| Formula | Space group | Method | a-axis length [Å] | c-axis lattice parameter [Å] | Density ρ [g/cm^3] | Average nearest-neighbor distance [Å] |
|---|---|---|---|---|---|---|
| Mg2Zr2Zn | I4/mmm | r2SCAN | 3.164 | 20.57 | 4.782 | 2.979 |